W10Ga2C9 (space group P-6m2) was studied in r2SCAN, where its theoretical energy gap equals 0.00 eV.

Sr2Bi3FeO12 (space group P-1, no. 2) was studied in r2SCAN, where its maximum local magnetic moment equals 2.35 μ_B, its saturation magnetisation μ_0M_s equals 0.00 T and its energy of the lowest non-ferromagnetic order relative to the ferromagnetic state equals -5 meV per magnetic atom.